Computed values

SevenNet-0 (machine-learned potential) predicts that Mg7ZnSi4 (P-43m) has a bulk elastic modulus of 59 GPa. r2SCAN+rVV10 predicts that VSe (P-6m2) has an average DOS within approximately ±0.2 eV of the Fermi level of 0.852 states/eV per atom and a mean carrier speed at the Fermi energy of 3.063 10⁵ m/s. r²SCAN gives SrAuSi (P63/mmc) an average DOS within approximately ±0.2 eV of the Fermi level of 0.628 states/eV per atom, a ħω_p (directional average) of 4.958 eV, a basal-plane Drude plasma energy ħω_p of 5.987 eV, a Drude plasma energy ħω_p along the c axis of 1.434 eV, a bulk resistivity × MFP, directional mean of 15.28 10⁻¹⁶ Ω m² and a ρλ figure of merit for basal-plane transport of 10.77 10⁻¹⁶ Ω m². PET-MAD-S 1.6 (machine-learned potential) predicts that CdIn2PbCl6 (R3) (remark: without LO-TO splitting) has a highest optical phonon frequency at Γ of 262 cm⁻¹. PET-OMAD-S (machine-learned potential) predicts that In5Ga2P3As4 (R3m) has a volume of 25 Å³ per atom. PBEsol predicts that GaAlP2 (C2/m) (at 2 GPa) has a lowest ω_opt(Γ) (< 0 if imaginary) of 67.51 cm⁻¹. r2SCAN+D3(BJ)-ATM predicts that MoMg2O5 (No. 63) has a lowest ω_opt(Γ) (< 0 if imaginary) of -148.8 cm⁻¹, a direction-averaged optical dielectric constant of 4.354 and a zero-frequency electronic refractive index (directional average) of 2.087. r²SCAN gives CuYS2 (No. 113) a conduction-band effective mass of 0.40 mₑ. PET-OMat-S (machine-learned potential) predicts that TaAgSe3 (No. 63) (remark: without LO-TO splitting) has a highest optical phonon frequency at Γ of 226 cm⁻¹. r2SCAN+D3(BJ)-ATM gives PdTl2O2 (No. 36) a volume of 19 Å³ per atom. rVV10 predicts that CdSr2Br6 (No. 162) (at 1.5 GPa) has a volume of 32 Å³ per atom. HSE06 predicts that Ca3YLu2Rh6 (Cmmm) has an average DOS within approximately ±0.4 eV of the Fermi level of 0.268 states/eV per atom, a highest zone-center phonon frequency of the computed cell of 242.7 cm⁻¹ and a mixing enthalpy with respect to P4/mmm CaYRh2 and P4/mmm CaLuRh2 of 0.955 meV atom⁻¹. HSE06 gives ordered Sn0.3Ge0.1Si0.6 (No. 160) a ΔEf of 0.2 eV atom⁻¹. CHGNet 0.3.0 (machine-learned potential) predicts that Ru2Y2GeSi (No. 99) (at 4 GPa) has a volume of 19 Å³ per atom. r²SCAN gives GaRb3H6 (No. 225) a conduction-band effective mass of 0.35 mₑ. PBEsol predicts that Ir4Nb3TaLa2 (No. 21) has a ΔEf of -0.5 eV atom⁻¹.